DFT results

compound, symmetry, system, theory, remark, result
(1 0 0) SnInCu2 surface, Pmmn, 6.1 Å thin film, PBEsol, doubtful, DOS near E_F (about ±0.2 eV) 0.410 states/eV per atom
(1 0 0) Nb2ZrN surface, P4/nmm, 6.6 Å thin film, PBEsol, -, DOS near E_F (about ±0.2 eV) 0.971 states/eV per atom
Nb5In, P4/mmm, "(110) surface, 9.6 Å film", r²SCAN+rVV10, -, DOS near E_F (about ±0.2 eV) 1.091 states/eV per atom
(0 0 1) Al5Pd6 surface, Immm, 19.3 Å thin film, HSE06, -, DOS near E_F (about ±0.2 eV) 0.311 states/eV per atom
TiCoAl, Cmcm, "(001) surface, 4.0 Å film", HSE06, -, DOS near E_F (about ±0.2 eV) 0.745 states/eV per atom
(0 0 1) GaNiYb surface, Pnma, 11.0 Å thin film, r2SCAN, doubtful, DOS near E_F (about ±0.2 eV) 1.860 states/eV per atom
LaZnGa3, -, "(100) film, about 9 Å thick, with In for the outermost Ga", MVS, doubtful, DOS near E_F (about ±0.2 eV) 0.301 states/eV per atom
(1 1 0) Pt8Ir surface, I4/mmm, 11.7 Å thin film, PBEsol, -, DOS near E_F (about ±0.2 eV) 1.790 states/eV per atom
FeCo4Ga5, P4/mmm, -, WC, -, DOS near E_F (about ±0.2 eV) 0.585 states/eV per atom; spin polarisation near the Fermi level -7.80 %; largest local spin magnetic moment μ_spin 0.130 Bohr magnetons
Ag3Cu2, P4mm, "(110) surface, 4.0 Å film", LDA, doubtful, DOS near E_F (about ±0.2 eV) 0.247 states/eV per atom
LaCoBN, P4/nmm, "(100) surface, 5.5 Å film", HSE06, -, DOS near E_F (about ±0.2 eV) 0.206 states/eV per atom
(11-20) CuNiSr2P2 surface, P-6m2, 7.9 Å thin film, PBEsol, -, DOS near E_F (about ±0.2 eV) 0.626 states/eV per atom
Pt5Ni4, -, "(001) film, about 8 Å thick ({210} on the underlying cubic axes), with Cu for the outermost Ni", MVS, -, DOS near E_F (about ±0.2 eV) 0.895 states/eV per atom; spin polarisation near the Fermi level -52.77 %; largest local spin magnetic moment μ_spin 0.844 Bohr magnetons
(1 0 0) CoFeMn2 surface, I-4m2, 3.5 Å thin film, PBEsol, doubtful, DOS near E_F (about ±0.2 eV) 0.968 states/eV per atom; largest local spin magnetic moment μ_spin 3.765 Bohr magnetons
(1 0 0) In2Pd5Ge surface, Pbam, 8.4 Å thin film, HSE06, -, DOS near E_F (about ±0.2 eV) 0.304 states/eV per atom
Ni2Si (dinickel silicide), -, "(100) slab, approximately 8 Å thick", PBEsol+SOC, -, DOS near E_F (about ±0.2 eV) 0.391 states/eV per atom